InCs2Cl5 [No. 123]
functional: DFT-LDA
remark: doubtful: it includes the strain energy of another functional's geometry
ΔEf: -1.8 eV atom⁻¹

AuPd4Ba2P3 [No. 115]
functional: r²SCAN
ΔEf: -0.7 eV atom⁻¹

In7NP6 [R3m]
functional: GAM
remark: doubtful: it includes the strain energy of another functional's geometry
ΔEf: 0.1 eV atom⁻¹

Zr3TaSe8 [R-3m]
functional: TM
remark: doubtful: it includes the strain energy of another functional's geometry
ΔEf: -1.2 eV atom⁻¹